DFT results

1. Ba2LaCu3O7 (La-123) [Pmmm]: PBE lattice constant a 3.911 Å, b lattice parameter 3.969 Å, cell parameter along the c axis 11.92 Å [expt.: a = 3.923, c = 11.782 Å (La-123 structure, X-ray diffraction, on the paper's own axes)]
2. Sn2Si7Ge [Cm]: PBEsol calculated energy gap 0.19 eV
3. NiZrGe2 [Pmn21]: vdW-DF-cx DOS within ~0.2 eV of E_F 0.389 states/eV per atom
4. Zn2CdMgO4 [Amm2]: r²SCAN+D3(BJ)-ATM (remark: doubtful: it includes the strain energy of another functional's geometry) formation enthalpy -1.77 eV atom⁻¹